ZnPtVLi (#216) was studied in r2SCAN (remark: doubtful: the gap is so narrow that the bands may be inverted), where its electron effective mass m* equals 0.40 m0.